Calculated properties

[r²SCAN+rVV10] Cs2CoMnS4 (space group Fddd): convex hull distance ΔE_hull = 5 meV per atom, E_coh = 3.85 eV per atom, calculated density = 3.74 g/cm³
[r²SCAN] KThP3O10 (space group P212121): convex hull distance ΔE_hull = 0.0 meV per atom, E_coh = 5.85 eV per atom, calculated density = 4.11 g/cm³, SOC-corrected formation energy = -2.829 eV per atom